First-principles data

| Formula | Symmetry | Case | Method | Remark | Result |
|---|---|---|---|---|---|
| TiSiC2 | R3m | neutral Si-on-Ti antisite, under -1% of biaxial strain in the (0001) plane (on the ordered crystal's own axes), 64-atom cell | DFT-HSE06 | - | theoretical widest gap near the Fermi level 2.192 eV; theoretical gap between filled and empty levels 2.192 eV |
| Ga4SbAs2P | P-42m | - | DFT-PBEsol | - | volume 23 Å³/atom |
| monoclinic cobalt monogermanide | - | - | DFT (LDA) | - | formation energy -0.3 eV/atom |
| MoSeTe | P-3m1 | - | PBE+D3(BJ) | - | formation energy -0.5 eV/atom |
| Cd2SeS | P-4m2 | - | WC | doubtful: it includes the strain energy of another functional's geometry | energy of mixing from CdS and CdSe in the F-43m structure 5.591 meV/atom |
| orthorhombic PtPdGe₂ (010) | Pmc2₁ | film thickness 6.1 Å | PET-OMat-S (machine-learned potential) | - | surface energy 1.3 J/m2 |
| epsilon-dititanium nitride (001) | - | film thickness 6.1 Å | PET-OMat-S (machine-learned potential) | - | surface energy 2.5 J/m2 |
| rhombohedral Al₂CTe (112̄0) | R3m | film thickness 3.6 Å | WC | - | theoretical band gap 1.4 eV |